1. the aqueous equilibrium [TiO(H2O)5]²⁺ + HF ⇌ [TiF(OH)(H2O)4]²⁺ + H2O: ωB97M-V/SMD//B3LYP-D4 with no outer waters (remark: not checked against measurements, and ωB97M-V/SMD's mean absolute error on binding constants is 8.1 log units) common logarithm of the reaction equilibrium constant at 25 °C 3.7, Δ_rG° at 25 °C -21.1 kJ/mol
2. aqueous-phase complexation reaction Ti(OH)4(H2O)2 + C2H5NO2 ⇌ Ti(C2H4NO2)(OH)3(H2O) + 2 H2O, ligand, in any protonation state: acetohydroxamate: r2SCAN-D4/SMD//B3LYP-D4 with no outer waters (remark: not checked against measurements, and ωB97M-V/SMD's mean absolute error on binding constants is 8.1 log units) common logarithm of the reaction equilibrium constant at 25 °C 11.5
3. ligand-exchange equilibrium [Zr(OH)4(H2O)2] + NH2OH ⇌ [Zr(NH2O)(OH)3(H2O)2] + H2O in water, ligand, in any protonation state: hydroxylamine: r2SCAN-D4/SMD//B3LYP-D4 with 12 explicit outer waters (remark: not checked against measurements, and ωB97M-V/SMD's mean absolute error on binding constants is 1.8 log units) common logarithm of the reaction equilibrium constant at 25 °C 3.8
4. the aqueous equilibrium [Si(OH)4] + C2H2O4 ⇌ [Si(C2HO4)(OH)3(H2O)], ligand, in any protonation state: oxalate: ωB97M-V/SMD//B3LYP-D4 with no outer waters (remark: not checked against measurements, and ωB97M-V/SMD's mean absolute error on binding constants is 8.1 log units) common logarithm of the reaction equilibrium constant at 25 °C -7.6, Δ_rG° at 25 °C 43.7 kJ/mol
5. aqueous-phase complexation reaction Ti(OH)4(H2O)2 + C6H9N3O2 ⇌ Ti(C6H8N3O2)(OH)3 + 3 H2O, ligand, in any protonation state: L-histidinate: PBE0-D3(BJ)/SMD//B3LYP-D4 with no outer waters (remark: not checked against measurements, and ωB97M-V/SMD's mean absolute error on binding constants is 8.1 log units) common logarithm of the reaction equilibrium constant at 25 °C 13.6
6. ligand-exchange equilibrium [Ta(C3H2O4)(OH)3(H2O)] + C3H4O4 ⇌ [Ta(C3H2O4)(C3H3O4)(OH)2(H2O)] + H2O in water, ligand, in any protonation state: malonate: r2SCAN-D4/SMD//B3LYP-D4 with 12 explicit outer waters (remark: not checked against measurements, and ωB97M-V/SMD's mean absolute error on binding constants is 1.8 log units) common logarithm of the reaction equilibrium constant at 25 °C -1.7
7. aqueous equilibrium [WO3(OH)]⁻ + C2H4O2 + H2O ⇌ [WO2(C2H3O2)(OH)2(H2O)]⁻, ligand, in any protonation state: acetate: ωB97M-V/SMD//B3LYP-D4 with 12 explicit outer waters plus a DLPNO-CCSD(T) correction found without them (remark: not checked against measurements, and ωB97M-V/SMD's mean absolute error on binding constants is 1.8 log units) common logarithm of the reaction equilibrium constant at 25 °C 1.2
8. aqueous ligand substitution [NbOF2(OH)2(H2O)]⁻ + HF → [NbOF3(OH)(H2O)]⁻ + H2O: LC-ωPBE-D3(BJ)/SMD//B3LYP-D4 with no outer waters (remark: not checked against measurements, and ωB97M-V/SMD's mean absolute error on binding constants is 8.1 log units) common logarithm of the reaction equilibrium constant at 25 °C 10.9
9. aqueous ligand substitution [Ge(OH)5]⁻ + HF → [GeF(OH)4]⁻ + H2O: DLPNO-CCSD(T)/CBS//B3LYP-D4 plus ωB97M-V/SMD solvation with no outer waters (remark: not checked against measurements, and ωB97M-V/SMD's mean absolute error on binding constants is 8.1 log units) common logarithm of the reaction equilibrium constant at 25 °C 9.8
10. the aqueous equilibrium [Zr(OH)4(H2O)2] + C2H2O4 ⇌ [Zr(C2O4)(OH)2(H2O)3] + H2O, ligand, in any protonation state: oxalate: ωB97M-V/SMD//B3LYP-D4 with 12 explicit outer waters (remark: not checked against measurements, and ωB97M-V/SMD's mean absolute error on binding constants is 1.8 log units) common logarithm of the reaction equilibrium constant at 25 °C 15.7, Δ_rG° at 25 °C -89.8 kJ/mol
11. aqueous equilibrium [WO3(OH)]⁻ + C3H4O4 ⇌ [WO2(C3H2O4)(OH)(H2O)]⁻, ligand, in any protonation state: malonate: ωB97M-V/C-PCM//B3LYP-D4 with no outer waters (remark: not checked against measurements, and ωB97M-V/SMD's mean absolute error on binding constants is 8.1 log units) common logarithm of the reaction equilibrium constant at 25 °C 7.1
12. conversion of [WO4]²⁻ and H2O2 to [WO3(O2)]²⁻ and H2O in the aqueous phase, ligand, in any protonation state: peroxide: DLPNO-CCSD(T)/CBS//B3LYP-D4 plus ωB97M-V/SMD solvation with no outer waters (remark: not checked against measurements, and ωB97M-V/SMD's mean absolute error on binding constants is 8.1 log units) common logarithm of the reaction equilibrium constant at 25 °C 4.1